According to DFT-HSE06, Si on Ga's site with added H near the interface of SiO2 on the polar faces of GaN (3.3 Å into the GaN from interface 1, the Ga face, (0001), of GaN against SiO2) (remark: one site in one model) has a net spin moment of the cell at charge 0 of 0.00 Bohr magnetons.
According to r²SCAN+rVV10, an uncharged 180° domain wall in SnS-type GeTe monolayer (started between two rows, two walls per 6 cells) (remark: not checked against measurements; the wall may be at a saddle, and functionals differ widely) has a σ<sub>DW</sub> (negative if stripe domains are more stable) of 75.53 meV/Å and a maximum polar displacement between domain walls normalized to the single-domain value of 0.69.